Calculated properties

According to r2SCAN with HSE06 band edges, O vacancy in Sr2O(CN2) in R-3m (in the growth that favours it most) (remark: further charges may be stable) has a formation energy with Fermi level at valence band top (charge +2) of -4.11 eV, a formation energy with Fermi level at valence band top (charge +1) of -2.40 eV and a formation energy with Fermi level at valence band top (charge 0) of 0.92 eV.

At the r2SCAN+rVV10 with HSE06 band edges level, La incorporated on the Ba sublattice (La_Ba) in Ba2CaAl2P4 in C2/m (in the growth environment that most promotes this defect) shows a formation energy with Fermi level at valence band top (charge +1) of -0.23 eV and a formation energy with Fermi level at valence band top (charge 0) of 0.76 eV.

According to DFT-r2SCAN, a TlTi5Se8(100) slab in C2/m (Se-terminated, with Ti beneath) has a work function of 5.27 eV.

According to DFT-HSE06, Si incorporated on the Al sublattice (Si_Al) in α-AlAsO4 has a transition level above valence band (+1/-1) of 5.17 eV and a transition level below conduction band (+1/-1) of 1.11 eV.